Task: estimate the r2SCAN result for EuAuCd in Pnma.
Answer: interband contribution to ε_2 at 3 eV 7.5 and interband contribution to ε_2 at 5 eV 5.4

Task: estimate the r2SCAN result for EuCu2Ga3 in P6/mmm.
Answer: interband contribution to ε_2 at 3 eV 11 and interband contribution to ε_2 at 5 eV 8.4

Q: What does r2SCAN give for Zn3Ga2Al2 in P-1?
A: The interband contribution to ε_2 at 3 eV is 13 and the interband contribution to ε_2 at 5 eV is 2.3.

Q: What does r2SCAN give for Dy2Al3Si2 in C2/m?
A: The interband contribution to ε_2 at 3 eV is 21 and the interband contribution to ε_2 at 5 eV is 8.9.